Computed values

According to vdW-DF3-opt1, monoclinic Sn2SSeTe2 [C2, No. 5] has a calculated smallest direct gap of 0.403 eV.
According to AM05, calcium titanate-type MgAl2O4 (+0.5% uniaxial strain along [001]) has a calculated smallest direct gap of 5.071 eV.
According to DFT-HSE06, θ-Al2O3 [C2/m, No. 12] (-1% biaxial strain in the (001) plane) has a calculated smallest direct gap of 7.043 eV. In the lab, unstrained Al2O3 (α, R-3c) shows a band gap of 8.8 eV (300 K).
According to DD-PBE0, cubic Mg2HfO4 [Fd-3m, No. 227] has a calculated smallest direct gap of 7.320 eV.